| formula | symmetry | system | theory | remark | result |
|---|---|---|---|---|---|
| NbW4Mo2 | Fmm2 | (100) surface, 7.9 Å film | DFT-r2SCAN | - | ⟨d_NN⟩ 2.571 Å; distance between the top and bottom atomic planes of the slab 6.348 Å; shortest nearest-neighbor distance 2.478 Å |
| Pd5SiZn2 | Pbam, No. 55 | (100)-oriented surface, 10.7 Å slab | DFT-r2SCAN | - | ⟨d_NN⟩ 2.465 Å; distance between the top and bottom atomic planes of the slab 9.702 Å; shortest nearest-neighbor distance 2.352 Å |
| SmPdP | P63/mmc | (11-20) surface, 8.3 Å film | DFT-PBEsol | - | ⟨d_NN⟩ 2.550 Å; distance between the top and bottom atomic planes of the slab 6.222 Å; shortest nearest-neighbor distance 2.340 Å |
| Al3Rh7 | C2/m, No. 12 | (110)-oriented surface, 7.8 Å slab | DFT-r2SCAN | - | ⟨d_NN⟩ 2.486 Å; distance between the top and bottom atomic planes of the slab 6.591 Å; shortest nearest-neighbor distance 2.434 Å |
| Sc4AsSe3 | I4/mmm | (100) surface, 5.4 Å film | DFT-r2SCAN | - | ⟨d_NN⟩ 2.705 Å; distance between the top and bottom atomic planes of the slab 3.212 Å; shortest nearest-neighbor distance 2.677 Å |
| PtRuTa2 | I4/mmm, No. 139 | (100)-oriented surface, 4.0 Å slab | DFT-r2SCAN | - | ⟨d_NN⟩ 2.646 Å; distance between the top and bottom atomic planes of the slab 2.348 Å; shortest nearest-neighbor distance 2.628 Å |
| Y6GaAs2 | P-62m | (10-10) surface, 6.8 Å film | DFT-r2SCAN | - | ⟨d_NN⟩ 2.911 Å; distance between the top and bottom atomic planes of the slab 5.292 Å; shortest nearest-neighbor distance 2.880 Å |
| IST | P-3m1, No. 164 | (10-10)-oriented surface, 14.9 Å slab | DFT-r2SCAN | - | ⟨d_NN⟩ 2.974 Å; distance between the top and bottom atomic planes of the slab 14.08 Å; shortest nearest-neighbor distance 2.893 Å |
| TaFeGe | P63mc | (11-20) surface, 6.1 Å film | DFT-r2SCAN | - | ⟨d_NN⟩ 2.511 Å; distance between the top and bottom atomic planes of the slab 4.528 Å; shortest nearest-neighbor distance 2.491 Å |
| α-yttrium dicarbide | - | (001)-oriented surface, 15.4 Å slab | DFT-r2SCAN | - | ⟨d_NN⟩ 1.663 Å; distance between the top and bottom atomic planes of the slab 13.63 Å; shortest nearest-neighbor distance 1.289 Å |
| Cs2NiRh2S4 | - | slab cut parallel to the (110) plane, roughly 8 angstroms thick, using the ordered phase's crystallographic axes, outermost sulfur atoms replaced by tellurium | DFT-PBEsol | - | ⟨d_NN⟩ 2.530 Å; out-of-plane distance between the outermost atoms 7.319 Å; minimum distance d_min from a substitution site to any atom in the rest of the slab 2.477 Å |
| CoNi3Pt2 | P-3m1, No. 164 | (10-10)-oriented surface, 9.1 Å slab | DFT-r2SCAN | - | ⟨d_NN⟩ 2.473 Å; distance between the top and bottom atomic planes of the slab 8.470 Å; shortest nearest-neighbor distance 2.378 Å |
| AuBi2In8 | C2/m, No. 12 | (001)-oriented surface, 14.5 Å slab | DFT-PBEsol | - | ⟨d_NN⟩ 2.940 Å; distance between the top and bottom atomic planes of the slab 12.52 Å; shortest nearest-neighbor distance 2.764 Å |
| Ba4CaZn | - | slab cut parallel to the (101) plane, roughly 8 angstroms thick, using the ordered phase's crystallographic axes, outermost barium atoms replaced by strontium | DFT-PBEsol | - | ⟨d_NN⟩ 3.484 Å |
| BaLa3 | P4/mmm, No. 123 | (110)-oriented surface, 5.2 Å slab | DFT-r2SCAN | - | ⟨d_NN⟩ 3.611 Å; distance between the top and bottom atomic planes of the slab 3.626 Å; shortest nearest-neighbor distance 3.360 Å |
| CdO6Sn5 | Pm, No. 6 | two-dimensional crystal, 1L nanosheet | r2SCAN+D3(BJ) | - | ⟨d_NN⟩ 2.162 Å; out-of-plane distance between the outermost atoms 2.379 Å; unit-cell parameter a 4.132 Å; unit-cell parameter b 10.64 Å |
| Co2Fe3Ni | P3m1, No. 156 | (11-20)-oriented surface, 4.9 Å slab | DFT-PBEsol | not the ground state | ⟨d_NN⟩ 2.350 Å; distance between the top and bottom atomic planes of the slab 3.902 Å; shortest nearest-neighbor distance 2.328 Å |
| Cd2Pb4S3Se3 | C2/m, No. 12 | (010)-oriented surface, 6.2 Å slab | DFT-r2SCAN | - | ⟨d_NN⟩ 2.793 Å; distance between the top and bottom atomic planes of the slab 3.978 Å; shortest nearest-neighbor distance 2.728 Å |
| CaAuSb | P63mc | (11-20) surface, 4.6 Å film | DFT-PBEsol | - | ⟨d_NN⟩ 2.767 Å; distance between the top and bottom atomic planes of the slab 2.683 Å; shortest nearest-neighbor distance 2.765 Å |
| Ti5In | P-62m | (10-10) surface, 13.1 Å film | DFT-r2SCAN | - | ⟨d_NN⟩ 2.799 Å; distance between the top and bottom atomic planes of the slab 11.49 Å; shortest nearest-neighbor distance 2.718 Å |
| CGaMo2 | R3m, No. 160 | (11-20)-oriented surface, 4.5 Å slab | DFT-r2SCAN | - | ⟨d_NN⟩ 2.180 Å; distance between the top and bottom atomic planes of the slab 3.347 Å; shortest nearest-neighbor distance 1.964 Å |
| AuMg4PtRh2 | R-3m, No. 166 | (10-10)-oriented surface, 6.4 Å slab | DFT-r2SCAN | - | ⟨d_NN⟩ 2.617 Å; distance between the top and bottom atomic planes of the slab 5.316 Å; shortest nearest-neighbor distance 2.459 Å |
| AgSr2Zn | P4/mmm, No. 123 | (110)-oriented surface, 5.4 Å slab | DFT-r2SCAN | - | ⟨d_NN⟩ 3.152 Å; distance between the top and bottom atomic planes of the slab 2.976 Å; shortest nearest-neighbor distance 3.147 Å |
| Co3Zn | P-6m2, No. 187 | (11-20)-oriented surface, 3.8 Å slab | DFT-r2SCAN | - | ⟨d_NN⟩ 2.387 Å; distance between the top and bottom atomic planes of the slab 2.712 Å; shortest nearest-neighbor distance 2.288 Å |
| In2PAs | Pca21 | (110) surface, 10.3 Å film | DFT-r2SCAN | - | ⟨d_NN⟩ 2.570 Å; distance between the top and bottom atomic planes of the slab 10.20 Å; shortest nearest-neighbor distance 2.477 Å |
| AsO8VY2 | I-4m2, No. 119 | (100)-oriented surface, 7.1 Å slab | DFT-HSE06 | - | ⟨d_NN⟩ 1.785 Å; distance between the top and bottom atomic planes of the slab 6.128 Å; shortest nearest-neighbor distance 1.642 Å |
| Al2Fe3Ge | P6_3/mmc, No. 194 | (10-10)-oriented surface, 4.2 Å slab | DFT-r2SCAN | - | ⟨d_NN⟩ 2.462 Å; distance between the top and bottom atomic planes of the slab 2.774 Å; shortest nearest-neighbor distance 2.326 Å |
| BaCaZn | C2/m, No. 12 | (010)-oriented surface, 6.7 Å slab | DFT-r2SCAN | - | ⟨d_NN⟩ 3.005 Å; distance between the top and bottom atomic planes of the slab 4.892 Å; shortest nearest-neighbor distance 2.483 Å |
| ScInN2 | Pmma | (010) surface, 8.1 Å film | DFT-r2SCAN | - | ⟨d_NN⟩ 2.159 Å; distance between the top and bottom atomic planes of the slab 6.455 Å; shortest nearest-neighbor distance 2.075 Å |
| CrMo2W | P4mm, No. 99 | (110)-oriented surface, 4.3 Å slab | DFT-r2SCAN | - | ⟨d_NN⟩ 2.455 Å; distance between the top and bottom atomic planes of the slab 2.054 Å; shortest nearest-neighbor distance 2.414 Å |
| Ag2In2Sn | P4/mbm, No. 127 | (101)-oriented surface, 7.6 Å slab | DFT-r2SCAN | - | ⟨d_NN⟩ 2.847 Å; distance between the top and bottom atomic planes of the slab 7.026 Å; shortest nearest-neighbor distance 2.785 Å |
| Mg2Ir3Sb | P-3m1 | (10-10) surface, 11.5 Å film | DFT-r2SCAN | - | ⟨d_NN⟩ 2.603 Å; distance between the top and bottom atomic planes of the slab 10.40 Å; shortest nearest-neighbor distance 2.482 Å |